Computed values

| formula | system | method | remark | result |
|---|---|---|---|---|
| a single Rh adatom at an A step (with a square microfacet) of Pt(111) | - | transition-state theory on PBEsol | the same calculation in r2SCAN+rVV10 missed its lab check on barriers; functionals disagree on its spin | Γ$_{hop}$ per path on the terrace at 25 °C 8.2e+08 s⁻¹; Γ$_{hop}$ per path on the terrace at 100 °C 4.1e+09 s⁻¹; Γ$_{hop}$ per path on the terrace at 250 °C 2.6e+10 s⁻¹; Γ$_{hop}$ per path on the terrace at 400 °C 7.1e+10 s⁻¹ |
| reaction N2H4* → 2 NH2* on Ru(0001) precovered with 2.0 tmm per nm² | 1.02 nm² cell, tmm: trimethylenemethane | harmonic transition-state theory on r²SCAN+rVV10//rev-vdW-DF2 | the same calculation in rev-vdW-DF2 missed its lab check on clean surfaces' barriers; any barrier to entering the layer is left out | log10 of the unblocked reaction probability per gas-surface encounter at 300 °C (no blocking by the layer) 0.0 |
| bare rutile TiO$_2$(110) | ordered monolayer of the thiol C2H6S (R-SH → RS* + H*, R = ethyl, H* on a surface anion), 3.49 molecules per nm², 2 per cell | rev-vdW-DF2 | sensitive to the slab's thickness; protons moved, so the layer isn't quite the equation's product | average number of bonds between adsorbate and surface, N$_b$ 1 per molecule; mean bond length between adsorbate S and surface Ti 2.59 angstrom |
| gaseous GaH2Cl | name: chlorodihydridogallium | binary-encounter-Bethe (BEB) theory on Hartree-Fock orbitals with an ωB97M-V threshold | this method missed its lab check | total electron ionization (EI) cross-section maximum 6.94 Å² |